Computed values

We ran HSE on Mo$_{\mathrm{i}}$ in 4H-SiC [No. 186] (4H polytype, charge +2, spin 1, about Cs symmetry, nucleus: C with 4 Si at 1.86 to 2.07 Å and 1 Mo at 2.13 Å, 2.13 Å from the atom with the most spin) (remark: the ground state is unsure) and found that its A(¹³C) principal value (smallest in magnitude) is 5.20 MHz, its middle principal component of the carbon-13 HFC tensor (ordered by magnitude) is -5.30 MHz, its largest-magnitude principal value of the ¹³C hyperfine tensor is 6.60 MHz and its part of the ¹³C hyperfine constant a$_{iso}$ due to core-electron spin polarization is -9.33 MHz.